Computed values

Nb5W4 (space group I4/mmm), Zr substituting for Nb (8-fold site), 1 in 15 / SevenNet-l3i5 (machine-learned potential) / ΔE_sub 0.46 eV
CaScS2 (space group R-3m, #166), Cd-for-Ca substitution, 1 in every 7 substituted / DFT-r2SCAN / ΔE_sub 3.72 eV
Cd5Zn5S8Te2 (space group P1), In substituting for Cd (site 5 of 5), 1 in 10 / DFT (LDA) (remark: doubtful: it includes the strain energy of another functional's geometry) / ΔE_sub 0.84 eV
L12 Pd3Sn (space group Pm-3m), Hf substituting for Pd, 1 in 24 / PET-OMAD-S (machine-learned potential) / ΔE_sub -0.58 eV
Ir2AuZn3 (space group P4/mmm, #123), Al-for-Zn substitution (next to 4 Au, 4 Ir and 6 Zn), 1 in every 12 substituted / r2SCAN+SOC (remark: doubtful: it includes the strain energy of another functional's geometry) / ΔE_sub -1.26 eV
Ba3Pt7B2 (space group C2/m, #12), C-for-B substitution, 1 in every 6 substituted / DFT-r2SCAN / ΔE_sub 1.79 eV
Al3PAs2 (space group I-4m2, #119), Zn-for-Al substitution (next to 2 As and 2 P), 1 in every 15 substituted / DFT-r2SCAN / ΔE_sub 1.62 eV
UReB4 (space group Cmmm, #65), Hf-for-U substitution, 1 in every 4 substituted / LDA+SOC (remark: doubtful: it includes the strain energy of another functional's geometry) / ΔE_sub 0.01 eV
Ta2NbVN4 (space group P-6m2, #187), Fe-for-vanadium substitution, 1 in every 4 substituted / r2SCAN+rVV10 / ΔE_sub 2.92 eV
Au5Sn (space group R32), Co substituting for Sn, 1 in 4 / DFT-HSE06 (remark: doubtful) / ΔE_sub 0.30 eV
CdHgTe2 (space group I-42d), Ga substituting for Cd, 1 in 8 / DFT-PBEsol (remark: doubtful) / ΔE_sub 0.52 eV
Ba2Pt3PdGa4 (space group C222, #21), Li-for-Ga substitution (site 2 of 3), 1 in every 12 substituted / DFT-r2SCAN / ΔE_sub 0.28 eV
ScCo2ZnGe2 (space group P-3m1), Cd substituting for Zn, 1 in 6 / DFT-PBEsol / ΔE_sub 1.25 eV
Cd2HgSeTe2 (space group P3m1), Sb substituting for Se (site 1 of 2), 1 in 6 / DFT (LDA) (remark: doubtful: it includes the strain energy of another functional's geometry) / ΔE_sub 1.81 eV
Ag2Cu3 (space group P42/m), Fe substituting for Cu (next to 6 Ag and 6 Cu), 1 in 18 / DFT (LDA) (remark: doubtful: it includes the strain energy of another functional's geometry) / ΔE_sub 1.04 eV
β-W-type Nb3In, Ni-for-In substitution, 1 in every 8 substituted / DFT-HSE06 / ΔE_sub 0.39 eV
Sc3C2 (space group R-3c, #167), Hf-for-Sc substitution, 1 in every 18 substituted / DFT-PBEsol / ΔE_sub -0.26 eV
In5Ga2AlN8 (space group P3m1, #156), C-for-N substitution (site 2 of 8), 1 in every 24 substituted / DFT-PBEsol / ΔE_sub 3.13 eV
La3NiAl5 (space group P31m), Sn substituting for Al (9-fold site), 1 in 15 / BEEF-vdW (remark: doubtful: it includes the strain energy of another functional's geometry) / ΔE_sub -0.48 eV
Li2ThAs2 (space group P-3m1), Te substituting for As, 1 in 18 / r2SCAN+SOC (remark: doubtful: it includes the strain energy of another functional's geometry) / ΔE_sub 0.25 eV
CsCl-type IrAl, Zr-for-Ir substitution, 1 in every 16 substituted / r2SCAN-L (remark: doubtful: it includes the strain energy of another functional's geometry) / ΔE_sub 2.91 eV
MgZn6Te7 (space group R3m, #160), Ga-for-Zn substitution (site 5 of 6), 1 in every 18 substituted / MACE-MPA-0 (machine-learned potential) / ΔE_sub 0.67 eV
HfCo2NiSi5 (space group P3m1, #156), Sn-for-Si substitution (site 5 of 5), 1 in every 20 substituted / vdW-DF3-opt2 (remark: doubtful: it includes the strain energy of another functional's geometry) / ΔE_sub 1.03 eV
TiAg3Zn12 (space group P4/mmm, #123), Cd-for-Ag substitution (site 1 of 2), 1 in every 6 substituted / DFT-HSE06 / ΔE_sub 0.54 eV